Simulation summary

| Compound | System | Method | Remark | Result |
|---|---|---|---|---|
| Cl_O defect in amorphous InGaZnO4 with a low mass density of 5.53 g cm⁻³ | replacing O that was bonded to In at 2.14, 2.18, 2.25 and 2.26 Å, Fermi energy at the conduction band edge, with respect to ½Cl2 and ½O2 | HSE06 (relaxed in HSE06) | a learned potential made the glass; not checked against measurements; one site in one model | E_f (q = +1) 0.92 eV |
| CH adsorbed on Ru(0001) precovered with 5.9 N per nm² | 1.02 nm² cell | RPBE//rev-vdW-DF2 | the same calculation in rev-vdW-DF2 missed its lab check on clean surfaces | reaction energy of formation from gaseous CH4 and gaseous H2 1.39 eV; adsorption energy difference from the bare surface (positive if weaker) 0.53 eV |
| Rh(cod) adsorbed on Rh(211) | cod: 1,5-cyclooctadiene | r²SCAN+rVV10//rev-vdW-DF2 | the same calculation in rev-vdW-DF2 missed its lab check; the slab's lower magnetic state isn't used | E_f [reference phases: Rh(s), CH4(g), H2(g)] 6.27 eV |
| Cu(111) with adsorbed CF2C(O)CC(O)O | - | rev-vdW-DF2 | this method missed its lab check | energy of formation from H2O(g), CH4(g), HF(g) and H2(g) 9.15 eV |
| O vacancy near the interface of amorphous HfO2 on monolayer WS2 | a-HfO2, distance to interface 1: 4.2 Å, site coordination: 3 Hf, E_F = E_VBM(ML WS2), reference: O2 molecule | HISS | one site in one model; not checked against measurements | E_f (q = +1) 3.95 eV; E_f (q = 0) 6.40 eV |
| Co(0001) with adsorbed CNC | - | optB88-vdW//rev-vdW-DF2 | the same calculation in rev-vdW-DF2 missed its lab check | formation energy referenced to gas-phase CH4, NH3 and H2 4.44 eV |
| NH2(ads) on NbSi2(10-12) with Si termination | - | RPBE//rev-vdW-DF2 | the same calculation in rev-vdW-DF2 missed its lab check | reaction energy of formation from gaseous NH3 and gaseous H2 -0.79 eV |
| interstitial O in amorphous In-Ga oxide (In:Ga = 1:1) | at a site where it rests at charge 0 as a peroxide ion, with O bonded to Ga at 1.90 Å, In at 2.18 Å, In at 2.53 Å, and O bonded to In at 2.13 Å, In at 2.43 Å, Fermi level at the conduction band minimum, against ½O2 | r²SCAN | a learned potential made the glass; not checked against measurements, and a related check on crystals missed; one site in one model | E_f (q = 0) 1.00 eV; E_f (q = -2) -0.68 eV |
| oxygen vacancy in amorphous In–Ga–Zn–O (In:Ga:Zn = 2:1:2) | mean over sites, E_F = E_CBM, vs. ½O2 | DD-PBE0 | a learned potential made the glass; not checked against measurements | E_f (q = +2) 3.59 eV |
| H interstitial near the interface of SiO2 and Si0.75Ge0.25(001) strained to Si | 6.8 Å into the Si0.75Ge0.25 from interface 2, bonded to 1 Ge + 1 Si at charge +1, bonded to 1 Si at charge -1, Fermi level at the VBM of Si0.75Ge0.25, against H2 molecules | HSE | one site in one model; its depth differs with its charge; not checked against measurements | E_f (q = -1) 2.06 eV |
| star-C4 adsorbed on Si-terminated MnP-type RhSi(011) (axes b < a < c) | star-C4: three bare carbon atoms around a fourth | optB88-vdW//rev-vdW-DF2 | the same calculation in rev-vdW-DF2 missed its lab check | reaction energy of formation from gaseous CH4 and gaseous H2 9.73 eV |
| NiI adsorbed on Si-terminated NiSi2(111) | - | optB88-vdW//rev-vdW-DF2 | the same calculation in rev-vdW-DF2 missed its lab check | E_f [reference phases: Ni(s), HI(g), H2(g)] -1.73 eV |
| CH3C(CH2)CH2 adsorbed on Si-terminated tetragonal WSi2(112) | - | RPBE//rev-vdW-DF2 | the same calculation in rev-vdW-DF2 missed its lab check | reaction energy of formation from gaseous CH4 and gaseous H2 3.58 eV |
| an O vacancy near the interface of amorphous HfO2 on amorphous In3GaZn2O8 | 2.0 Å into the amorphous HfO2 from interface 1, at a site bonded to 2 Hf + 1 Zn, Fermi level at the VBM of amorphous In3GaZn2O8, against O2 molecules | HISS | one site in one model; the carrier is trapped on other atoms nearby; not converged with the cell's size; not checked against measurements | E_f (q = +1) 2.41 eV |
| CHCHCCCH on the Si-terminated IrSi(011) surface (axes b < a < c) | - | r²SCAN+rVV10//rev-vdW-DF2 | the same calculation in rev-vdW-DF2 missed its lab check | reaction energy of formation from gaseous CH4 and gaseous H2 6.74 eV |
| CH3CHC on Mo/N-terminated β-Mo2N(001) | - | r²SCAN+rVV10//rev-vdW-DF2 | the same calculation in rev-vdW-DF2 missed its lab check | reaction energy of formation from gaseous CH4 and gaseous H2 2.01 eV |
| CoCl on CoSi2(111) with Si termination and an Cl precoverage of 8.1 per nm² | A = 1.12 nm² | RPBE//rev-vdW-DF2 | the same calculation in rev-vdW-DF2 missed its lab check on clean surfaces; the layer rearranges into a higher form than its reference, and a lower one may exist | E_f [reference phases: Co(s), HCl(g), H2(g)] 2.22 eV; adsorption energy difference from the bare surface (positive if weaker) 3.16 eV |
| Al(CH3)Cl adsorbed on NiAl(110) exposing both Al and Ni atoms | - | RPBE//rev-vdW-DF2 | the same calculation in rev-vdW-DF2 missed its lab check | formation energy referenced to solid Al and gas-phase CH4, HCl and H2 -1.10 eV |
| Mo(110) with adsorbed SiF(CH3)2 | - | r²SCAN+rVV10//rev-vdW-DF2 | the same calculation in rev-vdW-DF2 missed its lab check | energy of formation from CH4(g), SiH4(g), HF(g) and H2(g) -2.27 eV |
| missing O atom near the interface of an Al2O3 film on GaN(0001) | 1.7 Å into amorphous Al2O3 from interface 2 (N face, (000-1), of GaN), site bonded to 3 Al, E_F at the GaN VBM, relative to O2 molecules | HSE | one site in one model; not checked against measurements | E_f (q = +1) 4.19 eV |
| one added water molecule (whole or as two hydroxyls) in amorphous In-Zn oxide (In:Zn = 1:2) | at a site beside a void where it rests at charge 0 as two hydroxyls, with O bonded to Zn at 2.07 Å, Zn at 2.09 Å, In at 2.19 Å, and O bonded to Zn at 2.17 Å, In at 2.20 Å, Zn at 2.21 Å, Fermi level at the conduction band minimum, against water vapour | DD-PBE0 | a learned potential made the glass; not checked against measurements, and a related check on crystals missed; without dispersion; one site in one model | E_f (q = 0) -0.76 eV |
| F_O in amorphous In-Ga-Zn-O (In:Ga:Zn = 3:2:1) | O position with first-shell Ga at 1.98, 2.11 Å and In at 2.12, 2.19 Å in the undefected host, E_F at the CB minimum, (1/2)F2 and (1/2)O2 as energy references | r²SCAN | a learned potential made the glass; not checked against measurements; one site in one model | E_f (q = +1) -1.08 eV |
| SiIN(C(CH3)(NCH3))(CH3) fragment on Ni–Si-terminated NiSi (111) | - | optB88-vdW//rev-vdW-DF2 | the same calculation in rev-vdW-DF2 missed its lab check | formation energy against CH4(g), NH3(g), SiH4(g), HI(g) and H2(g) 1.19 eV |
| N on O's site in amorphous Ga-Zn oxide (Ga:Zn = 2:1) | at an O site originally bonded to Ga at 1.85 Å, Ga at 1.90 Å, Ga at 1.90 Å, Fermi level at the conduction band minimum, against ½N2 and ½O2 | DD-PBE0 | a learned potential made the glass; not checked against measurements, and a related check on crystals missed; a single hole may be bound too weakly; one site in one model | E_f (q = 0) 4.46 eV |
| an N vacancy near the interface of Si3N4 on the polar faces of GaN | 1.4 Å into the GaN from interface 1, the Ga face, (0001), of GaN against Si3N4, at a site bonded to 4 Ga, Fermi level at the VBM of GaN, against N2 molecules | r²SCAN | one site in one model; not checked against measurements | E_f (q = +3) 1.80 eV; E_f (q = +2) 1.73 eV; E_f (q = +1) 1.59 eV; E_f (q = 0) 3.96 eV; E_f (q = -1) 6.58 eV |
| CH2C(C)CH on CsCl-structured RuSi(110), mixed Ru/Si termination | - | optB88-vdW//rev-vdW-DF2 | the same calculation in rev-vdW-DF2 missed its lab check | reaction energy of formation from gaseous CH4 and gaseous H2 5.67 eV |
| Ir(111) with adsorbed BH | - | RPBE//rev-vdW-DF2 | the same calculation in rev-vdW-DF2 missed its lab check | reaction energy of formation from gaseous BH3 and gaseous H2 -1.87 eV |
| Ni(111) with adsorbed Si(CH3)3 | - | optB88-vdW//rev-vdW-DF2 | the same calculation in rev-vdW-DF2 missed its lab check | formation energy referenced to gas-phase CH4, SiH4 and H2 -0.29 eV |
| N_O in amorphous In-Ga-Zn-O (In:Ga:Zn = 1:1:2) | site: O, original coordination: 2 Ga (1.80, 1.88 Å) + 1 Zn (1.96 Å), Fermi level: CBM, reference states: ½N2 and ½O2 | HSE | a learned potential made the glass; not checked against measurements, and a related check on crystals missed; a single hole may be bound too weakly; one site in one model | E_f (q = 0) 4.36 eV |
| F_O in amorphous In-Ga-Zn-O (In:Ga:Zn = 3:1:2) | on a threefold O site with In neighbors at 2.07, 2.13 and 2.15 Å in the pristine host, Fermi energy at the conduction band edge, with respect to ½F2 and ½O2 | HSE06 (relaxed in HSE06) | a learned potential made the glass; not checked against measurements; one site in one model; the ion has left its site, so it's more like an interstitial near a neutral vacancy | E_f (q = -1) 0.15 eV |
| N_O in amorphous In-Ga-Zn-O (In:Ga:Zn = 1:1:4) | former O site (originally 3 × Zn at 1.91/1.95/1.96 Å, 1 × In at 2.18 Å), E_F at CB edge, vs. 1/2 N2 and 1/2 O2 | r²SCAN | a learned potential made the glass; not checked against measurements, and a related check on crystals missed; a single hole may be bound too weakly; one site in one model | E_f (q = 0) 4.75 eV |
| chlorine incorporated in place of oxygen in an amorphous Ga-Zn-O network (Ga-to-Zn ratio of 1 to 1) | site: O, original coordination: 2 Ga (1.83, 1.84 Å) + 1 Zn (1.98 Å), Fermi level: CBM, reference states: ½Cl2 and ½O2 | r²SCAN | a learned potential made the glass; not checked against measurements; one site in one model; the ion has left its site, so it's more like an interstitial near a neutral vacancy | E_f (q = -1) 2.97 eV |